| formula | case | functional | remark | ¹⁷O quadrupolar coupling constant C_Q [MHz] | electric field gradient asymmetry parameter |
|---|---|---|---|---|---|
| a-InGaZnO₄ (low density, 4.75 g/cc) | O atom (bonded to 3 In and 1 Ga; 3.37 Å from the defect) at an O vacancy holding one H (charge -1; as H on metal; the missing O was bonded to 2 In and 1 Zn; nearest metals In at 1.4 Å, In at 2.4 Å, Zn at 2.6 Å, Ga at 3.1 Å and In at 3.7 Å) | r2SCAN | such values missed their lab check; a learned potential made the glass; metals trap two of the electrons, and in HSE06 such forms are almost never as stable as charge +1 | 2.49 | 0.43 |